Calculations on Dy6FeTe2 (dysprosium iron telluride) (P-62m) with r2SCAN+rVV10 yield a Re εr at 633 nm wavelength of 1.7 and an imaginary relative permittivity (2nk) at 633 nm of 14.
With r²SCAN, we obtain for GdPt2InSi (gadolinium platinum indium silicide) (P4/nmm) an average Bader charge of Gd of 1.74 e, an average Bader charge of Pt of -1.58 e, an average Bader charge of In of 0.32 e and an average Bader charge of Si of 1.10 e.
Calculations on TiCrGeC (P-3m1) with r²SCAN yield a magnetic moment per atom of 0.00 μB per atom.
With r²SCAN, we obtain for ScHf4C3N2 (R-3m) an occupation n_3d per Sc atom of 1.4, a Sc 3d-band center vs. EF (occupied states) of -4.20 eV, an occupation n_5d per Hf atom of 2.6, a Hf 5d-band center vs. EF (occupied states) of -4.13 eV, an occupation n_2p per C atom of 3.4 and a C 2p-band center vs. EF (occupied states) of -3.38 eV.
With r²SCAN, we obtain for YAg3Ti4O12 (yttrium silver titanium oxide) (Im-3) a ⟨μ_spin(Ag)⟩ including induced moments of 0.66 Bohr magnetons.
With HSE06, we obtain for LiB13C2 (Imma) a calculated Eg (direct) of 3.71 eV and a calculated electronic band gap Eg with SOC included of 3.39 eV.
With r²SCAN, we obtain for Hf5MnCo6 intermetallic (Immm) an E_form of -0.39 eV atom⁻¹.
With r2SCAN+rVV10, we obtain for C10H16N2O3S4 (C2/c) a DOS effective mass md* of the conduction band of 8.9 m_0, an effective density of states in the conduction band at 300 K of 6.6e+20 per cm³, a ΔE to next CB of 0.00 eV, a mh* of 24 m_0, a mh* (DOS) of 16 m_0 and a valence band effective density of states Nv at 300 K of 1.6e+21 per cm³.